Simulation summary

Ti6Nb2Al in C2/m by r2SCAN meta-GGA → quadrupole coupling size (Al) 1.68 MHz, highest NQR line (Al) 0.463 MHz
Sr₂TiS₈O₂₈ in P2₁/c, No. 14 by r2SCAN meta-GGA → quadrupole coupling size (Ti) 19.4 MHz, highest NQR line (Ti) 4.16 MHz
U₂ScB₆C₃ in P6/mmm, No. 191 by r2SCAN meta-GGA → quadrupole coupling size (B) 1.01 MHz, highest NQR line (B) 0.551 MHz, field gradient Vzz (C) -2.23 ×10²¹ V/m², field gradient's asymmetry (C) 0.78
MgZr₃Ti₂ in P4/mmm, No. 123 by r2SCAN meta-GGA → quadrupole coupling size (Ti) 2.57 MHz, highest NQR line (Ti) 0.550 MHz
La₆AlSb₂ in P-62m, No. 189 by r2SCAN+rVV10 → quadrupole coupling size (Sb) 34.9 MHz, highest NQR line (Sb) 10.5 MHz
Sc3Ga4Ge2 in P-62m by r2SCAN meta-GGA → quadrupole coupling size (Ge) 41.3 MHz, highest NQR line (Ge) 6.89 MHz
CaIn2Se4 in Cmcm by r2SCAN+rVV10 → quadrupole coupling size (In) 224 MHz, highest NQR line (In) 37.3 MHz
BaSrInWO₆ in C2/c, No. 15 by r2SCAN+U → quadrupole coupling size (Sr) 49.9 MHz, highest NQR line (Sr) 8.12 MHz, field gradient Vzz (In) 4.19 ×10²¹ V/m², field gradient's asymmetry (In) 0.14, quadrupole coupling size (In) 78.3 MHz, highest NQR line (In) 13.0 MHz